PbMn2Br6, Te substituting for Br (next to 3 Mn) in a sheet, 1 in 18
functional: HSE
E_vac − E_CBM: 5.48 eV

Cd2SeTe(010) slab (Cm), film 6.7 angstroms in thickness
functional: HISS
E_vac − E_CBM: 3.55 eV

Ra2MgF6(100) slab (I4/mmm), film 4.1 angstroms in thickness
functional: GGA-PBEsol
E_vac − E_CBM: 1.73 eV

TaMoReSe6, 2D sheet
functional: GGA-PBEsol
E_vac − E_CBM: 4.05 eV